DFT results

Ni2GeSi(100) slab (Pmn21), 6.8 Å thick by AM05 -> work function 4.38 eV
CoCu (P2/m), (001) surface, 12.1 Å film by PBEsol -> work function 5.05 eV
PtTe (R-3m), (10-11) surface, 6.8 Å film by PBEsol -> work function 4.36 eV
rock-salt SnTe (Fm-3m), (110) surface, 11.3 Å film by revPBE -> work function 4.22 eV [expt.: SnTe (cubic, Fm-3m): work function 5.4 eV (298 K)]
Ti3CN2(001) slab (Immm), 9.0 Å thick by r2SCAN -> work function 2.91 eV
TiZrNTe2 (R3m), 2D sheet, 3L by optB88-vdW (remark: doubtful) -> work function 3.92 eV
CoAg(11-20) slab (R-3m), 9.3 Å thick by PBEsol -> work function 4.33 eV
FeB-type HfSi(001) slab, 5.2 Å thick by PBE -> work function 4.15 eV
TaTi (Pm-3m), (110) surface, 11.6 Å film by PBE -> work function 4.54 eV
Mg2CdO3(10-10) slab (P-3m1), 8.1 Å thick by PBEsol -> work function 3.44 eV
FeB-type MnB(001) slab, 4.1 Å thick by LDA (remark: doubtful) -> work function 4.94 eV
MnP-type MoAs (Pnma), (100) surface, 12.1 Å film by r2SCAN -> work function 4.82 eV
PtPdMg2 (C2/m), (010) surface, 6.0 Å film by r2SCAN -> work function 3.85 eV
YRh2Si2 (I4/mmm), (100) surface, 6.0 Å film by r2SCAN -> work function 4.23 eV
TaSe2, 2D sheet by PBE -> work function 5.38 eV
CoNiSi4 (P4/nmm), (100) surface, 7.6 Å film by PBE -> work function 4.94 eV
Ta2NbC3(001) slab (Immm), 9.5 Å thick by PBE -> work function 4.03 eV
CuO(101) slab (P42/mmc), 7.6 Å thick by PBE+D3(BJ) -> work function 5.42 eV [expt.: CuO (C2/c): work function 5.34 eV (photoelectric threshold of semiconductor, surface possibly not fully clean)]
KNiS2(001) slab (C2/c), 5.1 Å thick by AM05 -> work function 4.40 eV
Sc4InN5(100) slab (C2/m), 4.6 Å thick by PBEsol -> work function 3.66 eV
PdAuSn2(11-20) slab (P-3m1), 8.3 Å thick by LDA -> work function 4.82 eV
Ni3Al4(001) slab (C2/m), 9.0 Å thick by PBEsol -> work function 4.51 eV
FeCoNi(010) slab (Imm2), 5.3 Å thick by PBEsol -> work function 4.79 eV
MnVO4(100) slab (Cmmm), 9.4 Å thick by LDA -> work function 6.56 eV